{"compound": "TaC(100)/monolayer PtSe2", "method": "r2SCAN+rVV10 with HSE06 band edges", "remark": "this method failed a lab check: a barrier's change between two contacts, against spectra", "E_c − E_F at the interface [eV]": 0.585, "E_F − E_v at the interface [eV]": 1.16}
{"compound": "monolayer PtSe2 on As(01-12)", "method": "r2SCAN+rVV10 with HSE06 band edges", "remark": "this method failed a lab check: a barrier's change between two contacts, against spectra", "E_c − E_F at the interface [eV]": 0.537, "E_F − E_v at the interface [eV]": 1.20}
{"compound": "Fm-3m Ag(111) on Pnma LaBO3(011)", "method": "r2SCAN+rVV10 with HSE06 band edges", "remark": "this method failed a lab check: a barrier's change between two metals on one substrate", "E_c − E_F at the interface [eV]": 3.84, "E_F − E_v at the interface [eV]": 2.90}
{"compound": "PtSi(101) deposited on LaSeF(10-12), coincidence cell 2", "method": "r2SCAN+rVV10 with HSE06 band edges", "remark": "this method failed a lab check: a barrier's change between two metals on one substrate", "E_c − E_F at the interface [eV]": 0.603, "E_F − E_v at the interface [eV]": 1.84}
{"compound": "Au(111) deposited on LiOH(001)", "method": "r2SCAN+rVV10 with HSE06 band edges", "remark": "this method failed a lab check: a barrier's change between two metals on one substrate", "E_c − E_F at the interface [eV]": 4.49, "E_F − E_v at the interface [eV]": 1.70}
{"compound": "As(0001) deposited on KF(100)", "method": "r2SCAN+rVV10 with HSE06 band edges", "remark": "this method failed a lab check: a barrier's change between two metals on one substrate", "E_c − E_F at the interface [eV]": 4.52, "E_F − E_v at the interface [eV]": 3.88}
{"compound": "As(0001) deposited on Cu2HgGeS4(110)", "method": "r2SCAN+rVV10 with HSE06 band edges", "remark": "this method failed a lab check: a barrier's change between two metals on one substrate", "E_c − E_F at the interface [eV]": 0.0676, "E_F − E_v at the interface [eV]": 1.02}
{"compound": "P4/nmm ZrS(001) on R-3m SrCN2(01-12)", "method": "r2SCAN+rVV10 with HSE06 band edges", "remark": "this method failed a lab check: a barrier's change between two metals on one substrate", "E_c − E_F at the interface [eV]": 1.58, "E_F − E_v at the interface [eV]": 2.83}